Simulation summary

W on In's site in InGaZnO4 [P2/m] (Ga and Zn ordered in rows, charge +2, spin 1/2, on the In site with 6 O at a mean 2.19 Å, about Ci symmetry, nucleus: In with 6 O at 2.13 to 2.29 Å, 3.35 Å from the atom with the most spin, mean of 2 alike) was studied in HSE06 (remark: sensitive to the k-mesh; the isotropic part lacks core polarization), where its smallest-magnitude principal value of the ¹¹⁵In hyperfine tensor equals 363 MHz, its ¹¹⁵In A-tensor principal component (middle in magnitude) equals 365 MHz and its ¹¹⁵In hyperfine A-tensor eigenvalue with the largest absolute value equals 380 MHz.
Ti_{In}–Mg_{In} in cubic In₂O₃ (charge +1, spin 1/2, on the In site with 6 O at a mean 2.18 Å and the In site with 6 O at a mean 2.19 Å, about C1 symmetry, nucleus: In with 6 O at 2.12 to 2.36 Å, 2.36 Å from the atom with the most spin) was studied in HSE06 (remark: a lower, rearranged state exists; the isotropic part lacks core polarization), where its smallest-magnitude principal value of the ¹¹⁵In hyperfine tensor equals -27.0 MHz, its ¹¹⁵In A-tensor principal component (middle in magnitude) equals -27.8 MHz and its ¹¹⁵In hyperfine A-tensor eigenvalue with the largest absolute value equals -31.6 MHz.